1. YS2 (C2/m), (010) surface, 4.3 Å film: DFT (r2SCAN) E_vac − E_CBM 3.23 eV
2. YCaTeSe (R3m): DFT (r2SCAN) electronic DOS in a window of about ±0.4 eV centered on the Fermi energy 0.390 states/eV per atom
3. PbMgP2 (I-42d): DFT (r2SCAN) m_h* (harmonic average over directions) 0.214 m₀, Voigt–Reuss–Hill shear modulus 25.27 GPa, polycrystalline Young's modulus (Hill) 65.72 GPa, second-order elastic constant C11 74.77 GPa, second-order elastic constant C12 44.32 GPa, second-order elastic constant C13 44.54 GPa
4. GaNiZr (P-62m), Nb on the Zr site, 1 out of 9: hybrid DFT (HSE06) substitution energy 1.02 eV
5. Al8Pt3Ru5 (Pm-3m): DFT (PBEsol) bulk elastic modulus 220 GPa
6. HfPt7 (Fmmm): DFT (PBEsol) atomic volume 15.4 Å³/atom
7. Mg2AgInSe4 (Cm), (010) surface, 10.6 Å film: DFT (PBEsol) IP 5.40 eV
8. HfYN2 (R-3m): optB88-vdW (remark: doubtful: it includes the strain energy of another functional's geometry) ΔE_f -2.13 eV/atom
9. AlGa6Y (P4/mmm), neutral C interstitial, 64 atoms/cell: r2SCAN-L electronic DOS in a window of about ±0.4 eV centered on the Fermi energy 0.392 states/eV per atom
10. Zr4NS, (110)-oriented film, approximately 8 Å in thickness, {100}-oriented in the parent tetragonal frame, oxygen in place of the outermost sulfur: DFT (r2SCAN) work function φ 3.19 eV
11. orthorhombic YFeO3 (Pnma), (100) surface, 8.3 Å film: DFT (PBEsol) mean nearest-neighbor separation 1.955 Å, distance between the top and bottom atomic planes of the slab 7.305 Å, minimum distance between any two atoms 1.833 Å
12. In3AlO6 (P-6m2): RS-DDH calculated widest DOS gap near the Fermi level E_F 3.457 eV, calculated E_gap (HOMO-LUMO) 3.457 eV
13. La4H8Br3Cl (Pm): HSE06+D3 calculated VBM–CBM gap 3.19 eV
14. Hf6VAs2 (P-62m): r2SCAN+SOC electronic DOS in a window of about ±0.2 eV centered on the Fermi energy 0.695 states/eV per atom
15. Al6Cu3Ni2Co (Cmmm): AM05 (remark: doubtful: the smearing may have much effect on the result) max. atomic spin moment m_s 0.001 μ_B
16. NbWMoSe6 (Cm), sheet, 2 layers: optB88-vdW work function φ 5.57 eV
17. Sn2GeSiO8 (Imm2), W substituting for Sn (site 2 of 2), 1 in 8: DFT (r2SCAN) calculated E_gap (HOMO-LUMO) 0.000 eV
18. Ga3AlN4 (R3m), (11-20) surface, 7.9 Å film: SevenNet-l3i5 (machine-learned potential) surface energy γ 1.81 J/m2
19. AuPtTi (P4/nmm), (001) face, t_film = 8.5 Å: AM05 work function φ 4.76 eV
20. Sn2SSe3 (Pmn2_1), two-dimensional structure, 2 monolayers: r2SCAN+rVV10 (remark: doubtful) IP 6.28 eV
21. Zn5Pd4Rh (P4/mmm), (101) face, t_film = 8.9 Å: hybrid DFT (HSE06) work function φ 4.19 eV
22. Y2CuSe (Cmcm), (100) surface, 15.4 Å film: hybrid DFT (HSE06) electronic DOS in a window of about ±0.2 eV centered on the Fermi energy 0.567 states/eV per atom
23. vacancy-ordered double perovskite HfCs2Br6 (Fm-3m), (111) face, t_film = 18.7 Å: DFT (r2SCAN) IP 6.54 eV
24. Bi2O2Te (I4/mmm), Sb substituting for Bi, 25% Sb: hybrid DFT (HSE06) lattice parameter along the a axis 3.932 Å, lattice constant c 12.90 Å, average bond length at the dopant site (4 nearest neighbors) 2.129 Å, volume change per atom -0.678 %
25. Au4Rh (I4/m): optPBE-vdW calculated VBM–CBM gap 0.00 eV
26. Mn2AsSb (P-6m2), (11-20) face, t_film = 7.5 Å: v2-sregTM magnetic moment 1.78 μ_B/atom
27. SrCaScCuO6 (F-43m): SevenNet-0 (machine-learned potential) (remark: doubtful: the cell and its end members may not have kept one structure) mixing enthalpy with respect to Fm-3m Sr2ScCuO6 and Fm-3m Ca2ScCuO6 2.200 meV/atom
28. Ni2LaMgP2 (P-3m1): PET-OMat-S (machine-learned potential) second-order elastic constant C44 63.90 GPa, Hill-averaged Poisson ratio 0.277, polycrystalline longitudinal elastic wave velocity v_l 5.608 km s⁻¹, aggregate shear-wave velocity V_S 3.114 km s⁻¹, Debye temperature Θ_D from the average sound velocity 409.2 K
29. TiBrI2 (Amm2): HLE16 calculated E_gap (HOMO-LUMO) 0.339 eV
30. La3NOS2 (C2/m), Br on the S site (6-fold site), 1 out of 8: DFT (PBEsol) substitution energy 0.72 eV
31. Ga2Fe12SiGe (I4/mmm): MACE-MPA-0 (machine-learned potential) Voigt–Reuss–Hill shear modulus 70.76 GPa, polycrystalline Young's modulus (Hill) 188.0 GPa, largest normal-mode wavenumber at the simulation cell's Brillouin-zone center 319.8 cm-1, mixing enthalpy with respect to P4/mmm Fe6GaSi and P4/mmm Fe6GaGe -0.967 meV/atom, Hill-averaged Poisson ratio 0.328, polycrystalline longitudinal elastic wave velocity v_l 5.915 km s⁻¹
32. TaCoCuAl (P4mm), Au substituting for Co, 1 in 8: TM (remark: doubtful: it includes the strain energy of another functional's geometry) substitution energy 1.08 eV